First-principles data

CaRh2Si2 (I4/mmm) by r2SCAN => ΔHf -1.04 eV atom⁻¹